- gaseous RuI(CO), name: carbonyliodoruthenium: r2SCAN-D4//ωB97X-D3(BJ) (remark: not checked against measurements; probably a little low, as the bonds to iodine come out too short) anion VDE 2.85 eV
- CHC(O)O adsorbed on Cu(111): r2SCAN+rVV10//rev-vdW-DF2 (remark: the same calculation in rev-vdW-DF2 missed its lab check) formation energy w.r.t. CH₄(g) + H₂O(g) + H₂(g) 4.29 eV
- the reaction CH2CHCH2* → CH2CHCH* + H* on Co/Si-terminated CoSi(100) precovered with 13.7 Si per nm², 1.17 nm² cell: rev-vdW-DF2 (remark: the barrier may be far too high, as the path may not begin at the reactant's lowest pose) C-H bond length in the transition state (breaking bond) 1.35 Å, modulus of the imaginary harmonic frequency of the transition structure on a rigid slab 757 cm-1, net adsorbate charge at the transition state from Bader analysis -1.34 e, ZPVE correction to the forward barrier height -0.21 eV
- gaseous ZnEtBr⁺, doublet, cation of: bromo(ethyl)zinc: ωB97X-D3(BJ) Hirshfeld charge of the zinc atom 0.68 e, net Hirshfeld charge on the Et ligand 0.41 e, Hirshfeld charge of the bromine atom -0.09 e, Hirshfeld ρs(Zn) 0.18, Hirshfeld ρ_spin(C₂H₅) 0.73, Hirshfeld ρs(Br) 0.08